Calculated properties

When Ru3YBa4O12 (space group Cm) is calculated with DFT (r2SCAN), the principal EFG component Vzz at the Y site is -0.27 ×10²¹ V/m² and the EFG asymmetry parameter η at the Y site is 0.90. We ran r2SCAN+rVV10 on Zr(SO4)2·4H2O (space group Fddd) and found that its principal EFG component Vzz at the Zr site is 6.26 ×10²¹ V/m², its EFG asymmetry parameter η at the Zr site is 0.54, its absolute value of eQV_zz/h at the zirconium nucleus is 26.6 MHz, its highest ν_NQR(Zr) is 7.60 MHz, its principal EFG component Vzz at the S site is -1.59 ×10²¹ V/m² and its EFG asymmetry parameter η at the S site is 0.41. We ran DFT (r2SCAN) on Ba2Na3B6O12F (space group P6_3/m) and found that its principal EFG component Vzz at the Na site is 1.02 ×10²¹ V/m², its EFG asymmetry parameter η at the Na site is 0.37, its absolute value of eQV_zz/h at the sodium nucleus is 2.56 MHz, its highest ν_NQR(Na) is 1.31 MHz, its principal EFG component Vzz at the Ba site is -8.34 ×10²¹ V/m² and its EFG asymmetry parameter η at the Ba site is 0.00. When UCa2K3S6 (space group C2/m) is calculated with r2SCAN+rVV10, the principal EFG component Vzz at the Ca site is 0.99 ×10²¹ V/m², the EFG asymmetry parameter η at the Ca site is 0.09, the absolute value of eQV_zz/h at the calcium nucleus is 0.978 MHz and the highest ν_NQR(Ca) is 0.209 MHz. We ran DFT (r2SCAN) on CdP2O6 (cadmium metaphosphate) (space group Pbca) and found that its principal EFG component Vzz at the Cd site is -8.27 ×10²¹ V/m² and its EFG asymmetry parameter η at the Cd site is 0.56. When LaAsSe (space group Pnma) is calculated with r2SCAN+rVV10, the principal EFG component Vzz at the La site is 4.32 ×10²¹ V/m², the EFG asymmetry parameter η at the La site is 0.81, the absolute value of eQV_zz/h at the lanthanum nucleus is 21.5 MHz, the highest ν_NQR(La) is 4.29 MHz, the principal EFG component Vzz at the As site is -33.2 ×10²¹ V/m² and the EFG asymmetry parameter η at the As site is 0.31. We ran DFT (r2SCAN) on SnIn5Sr2 (space group I4mm) and found that its principal EFG component Vzz at the Sr site is 0.45 ×10²¹ V/m², its EFG asymmetry parameter η at the Sr site is 0.58, its absolute value of eQV_zz/h at the strontium nucleus is 3.32 MHz, its highest ν_NQR(Sr) is 0.538 MHz, its principal EFG component Vzz at the Sn site is 11.7 ×10²¹ V/m² and its EFG asymmetry parameter η at the Sn site is 0.00. When LaZr3F15 (space group R3m) is calculated with DFT (r2SCAN), the principal EFG component Vzz at the La site is -6.64 ×10²¹ V/m², the EFG asymmetry parameter η at the La site is 0.00, the absolute value of eQV_zz/h at the lanthanum nucleus is 33.1 MHz, the highest ν_NQR(La) is 7.09 MHz, the principal EFG component Vzz at the Zr site is 10.5 ×10²¹ V/m² and the EFG asymmetry parameter η at the Zr site is 0.82. We ran DFT (r2SCAN) on Ga4Zn3La (space group P4/mmm) and found that its principal EFG component Vzz at the La site is 4.92 ×10²¹ V/m², its EFG asymmetry parameter η at the La site is 0.00, its absolute value of eQV_zz/h at the lanthanum nucleus is 24.5 MHz, its highest ν_NQR(La) is 5.26 MHz, its principal EFG component Vzz at the Ga site is -4.75 ×10²¹ V/m² and its EFG asymmetry parameter η at the Ga site is 0.00. When K2Ge(IO3)6 (space group R-3) is calculated with DFT (r2SCAN), the principal EFG component Vzz at the K site is 1.60 ×10²¹ V/m², the EFG asymmetry parameter η at the K site is 0.00, the absolute value of eQV_zz/h at the potassium nucleus is 2.33 MHz, the highest ν_NQR(K) is 1.16 MHz, the principal EFG component Vzz at the Ge site is -0.198 ×10²¹ V/m² and the EFG asymmetry parameter η at the Ge site is 0.00. When RhNi4Co5 (space group P1) is calculated with DFT (r2SCAN), the principal EFG component Vzz at the Rh site is -0.76 ×10²¹ V/m² and the EFG asymmetry parameter η at the Rh site is 0.81. When Bi2CmO4At (space group P4/mmm) is calculated with DFT (r2SCAN), the principal EFG component Vzz at the Bi site is -17.5 ×10²¹ V/m², the EFG asymmetry parameter η at the Bi site is 0.00, the absolute value of eQV_zz/h at the bismuth nucleus is 178 MHz, the highest ν_NQR(Bi) is 29.7 MHz, the principal EFG component Vzz at the O site is 7.05 ×10²¹ V/m² and the EFG asymmetry parameter η at the O site is 0.79. When Au4InGeSb2 (space group Fmmm) is calculated with DFT (r2SCAN), the principal EFG component Vzz at the In site is 7.55 ×10²¹ V/m², the EFG asymmetry parameter η at the In site is 0.03, the absolute value of eQV_zz/h at the indium nucleus is 141 MHz, the highest ν_NQR(In) is 23.5 MHz, the principal EFG component Vzz at the Ge site is 0.76 ×10²¹ V/m² and the EFG asymmetry parameter η at the Ge site is 0.11. When ZnRu3Y3 (space group Cmcm) is calculated with DFT (r2SCAN), the principal EFG component Vzz at the Zn site is 8.64 ×10²¹ V/m², the EFG asymmetry parameter η at the Zn site is 0.64, the absolute value of eQV_zz/h at the zinc nucleus is 25.5 MHz and the highest ν_NQR(Zn) is 7.15 MHz. When Ca2RhIr3Si4 (space group P-4m2) is calculated with DFT (r2SCAN), the principal EFG component Vzz at the Ca site is 1.27 ×10²¹ V/m², the EFG asymmetry parameter η at the Ca site is 0.19, the absolute value of eQV_zz/h at the calcium nucleus is 1.25 MHz, the highest ν_NQR(Ca) is 0.266 MHz, the principal EFG component Vzz at the Rh site is 5.79 ×10²¹ V/m² and the EFG asymmetry parameter η at the Rh site is 0.00. We ran DFT (r2SCAN) on CrZn12 (space group I4/mmm) and found that its principal EFG component Vzz at the Cr site is 0.35 ×10²¹ V/m², its EFG asymmetry parameter η at the Cr site is 0.00, its absolute value of eQV_zz/h at the chromium nucleus is 1.26 MHz and its highest ν_NQR(Cr) is 0.632 MHz. We ran r2SCAN+rVV10 on SnInO2F (space group P4mm) and found that its principal EFG component Vzz at the O site is -1.79 ×10²¹ V/m², its EFG asymmetry parameter η at the O site is 1, its absolute value of eQV_zz/h at the oxygen nucleus is 1.11 MHz, its highest ν_NQR(O) is 0.293 MHz, its principal EFG component Vzz at the F site is 8.84 ×10²¹ V/m² and its EFG asymmetry parameter η at the F site is 0.00. When FeCuAtO6 (space group P4_2nm) is calculated with r2SCAN+U, the principal EFG component Vzz at the Cu site is -5.59 ×10²¹ V/m², the EFG asymmetry parameter η at the Cu site is 0.12, the absolute value of eQV_zz/h at the copper nucleus is 29.7 MHz, the highest ν_NQR(Cu) is 14.9 MHz, the principal EFG component Vzz at the Fe site is 2.43 ×10²¹ V/m² and the EFG asymmetry parameter η at the Fe site is 0.91. We ran DFT (r2SCAN) on O3-sodium titanium disulfide and found that its principal EFG component Vzz at the Na site is -0.45 ×10²¹ V/m², its EFG asymmetry parameter η at the Na site is 0.00, its absolute value of eQV_zz/h at the sodium nucleus is 1.13 MHz, its highest ν_NQR(Na) is 0.564 MHz, its principal EFG component Vzz at the Ti site is -0.88 ×10²¹ V/m² and its EFG asymmetry parameter η at the Ti site is 0.00. When BaSnSiSe4 (space group P21/m) is calculated with r2SCAN+rVV10, the principal EFG component Vzz at the Si site is 0.75 ×10²¹ V/m² and the EFG asymmetry parameter η at the Si site is 0.67. We ran DFT (r2SCAN) on Zn6Au2Cu (space group Immm) and found that its principal EFG component Vzz at the Cu site is 3.03 ×10²¹ V/m², its EFG asymmetry parameter η at the Cu site is 0.32, its absolute value of eQV_zz/h at the copper nucleus is 16.1 MHz and its highest ν_NQR(Cu) is 8.19 MHz. When SrZrO3 (strontium zirconium oxide) (space group Cmcm) is calculated with DFT (r2SCAN), the principal EFG component Vzz at the Zr site is -0.94 ×10²¹ V/m², the EFG asymmetry parameter η at the Zr site is 0.12, the absolute value of eQV_zz/h at the zirconium nucleus is 4.00 MHz and the highest ν_NQR(Zr) is 1.20 MHz. When ZnRu5Zr2Si2 (space group P4/mbm) is calculated with DFT (r2SCAN), the principal EFG component Vzz at the Zr site is -5.04 ×10²¹ V/m², the EFG asymmetry parameter η at the Zr site is 0.35, the absolute value of eQV_zz/h at the zirconium nucleus is 21.5 MHz, the highest ν_NQR(Zr) is 6.29 MHz, the principal EFG component Vzz at the Zn site is 1.36 ×10²¹ V/m² and the EFG asymmetry parameter η at the Zn site is 0.00. We ran DFT (r2SCAN) on Ir8Mg3Sc (space group P3m1) and found that its principal EFG component Vzz at the Sc site is 0.27 ×10²¹ V/m², its EFG asymmetry parameter η at the Sc site is 0.00, its absolute value of eQV_zz/h at the scandium nucleus is 1.43 MHz and its highest ν_NQR(Sc) is 0.306 MHz.